Formula	Symmetry	System	Theory	Result
KRhSe2	P-3m1	(11-20) surface, 9.6 Å film	r²SCAN+rVV10	surface energy γ 0.9 J m⁻²
monoclinic ScIn$_{2}$Ga$_{2}$N$_{5}$ (scandium indium gallium nitride)	#8	-	PET-MAD-S 1.6+D3(BJ) (machine-learned potential)	formation energy from the elements -0.7 eV/atom